First-principles data

crystal; symmetry; system; method; remark; result
I41/amd TiO2 (anatase) as a freestanding (101) slab 4 cation layers thick; -; 2×1 cell, with 2 × (O replaced by 2 F) on each face per 39 Å² cell; one-shot HSE06 on r2SCAN+rVV10 orbitals and geometries; "not checked against measurements; one-shot gaps come out too wide in this compound; the k-mesh can miss a band edge"; "χ (mean of both faces) 5.93 eV; computed energy band gap (counting any surface states) 4.37 eV"
Si(001)-(2×1) with spectator H adatoms and a single Ge atom in the closest equivalent top-layer site without a direct bond to the reaction site; -; reaction SiH2Cl2(g) → SiH2Cl* + Cl* (dissociative adsorption) at the two atoms of one dimer (bare Si and bare Si), slab model with a 2.36 nm² lateral cell; transition-state theory on HSE06-D3(BJ)//r2SCAN+rVV10; r2SCAN+rVV10 missed its lab check on barriers; "log10 r (r in s⁻¹ per free site), from the gas phase at 1 Torr and 400 °C 4.5; log10 r (r in s⁻¹ per free site), from the gas phase at 1 Torr and 600 °C 3.8; log10 r (r in s⁻¹ per free site), from the gas phase at 1 Torr and 800 °C 3.4; log10 r (r in s⁻¹ per free site), from the gas phase at 1 Torr and 1000 °C 3.2"
a Si dangling bond (backed by three C) near the interface of Al2O3 on 4H-SiC(0001); -; 0.9 Å into the 4H-SiC from interface 1, the Si face, (0001), of 4H-SiC against Al2O3, total charge 0, reaction: Si• + H2 → Si-H + H; LC-ωPBE; "one path at one site in one model; the same calculation in HSE06 missed its lab check"; "EIS − E(DB⁰) − E(H2, gas) 0.96 eV; reaction energy from isolated reactants to isolated products 0.67 eV"
bare (0001) face of cobalt; -; "reaction [C4H9S]* + Hf(NMe2)4 → NMe2* + [C4H9S]Hf(NMe2)3 (Hf(NMe2)4 = tetrakis(dimethylamido)hafnium) at a full inhibitor layer of butanethiol (bound by BuSH → C4H9S* + ½ H2; 6.1 per nm²), 1.47 nm² of surface per supercell"; r2SCAN+rVV10; "not checked against measurements; a surface atom is drawn up, over an unknown barrier; an inhibitor lifts off the surface, over an unknown barrier; from a constrained structure, not a true saddle"; "TS energy relative to separated reactants 3.95 eV; ETS − EIS, with the adsorbed state as initial state (IS) 4.47 eV"
beta-Ga2O3; C2/m; P on O's site, charge +1, on the O site with 3 Ga at 1.84 to 1.94 Å, atom: P with 1 O at 1.74 Å and 3 Ga at 2.22 to 2.24 Å, part of the defect; DFT (r2SCAN); -; ground-state partial charge on phosphorus from Bader analysis 0.09 e
gas-phase reaction Ga(NMe2)3 → Ga(NMe2)2 + NMe2; -; -; PBE0-D3(BJ); -; "reactant Ga-N distance to the leaving group 1.816 angstrom; total Mayer-Wiberg bond order to the leaving ligand 0.93; relaxed force constant of the bond that breaks 361 N/m; Bader charge of the leaving ligand in the reactant -0.56 e; electronic dissociation energy to unrelaxed fragments 311 kJ mol⁻¹"
H-transfer step from adsorbed SiHF to the Mo(110) surface, SiHF* → SiF* + H*; -; -; harmonic transition-state theory on RPBE//rev-vdW-DF2; -; "log10(k1/s⁻¹), forward step, T = 200 °C 11.7; log10(k1/s⁻¹), forward step, T = 300 °C 11.9; log10(k1/s⁻¹), forward step, T = 400 °C 12.1; log10 of the backward rate constant in site⁻¹ s⁻¹ at 300 °C and unit coverages 8.5"
disordered RuO2 layer on Ru(0001), with 3.8 OH per nm² (a model of ruthenium's native oxide); -; reaction OH* + BuSH → SBu* + H2O (BuSH = butanethiol), 1.57 nm² of surface per supercell; r2SCAN+rVV10; "this method missed its lab check on barriers; one patch of a glass that a learned potential made"; "ETS − EIS, with the adsorbed state as initial state (IS) 0.93 eV; TS energy relative to separated reactants -0.82 eV"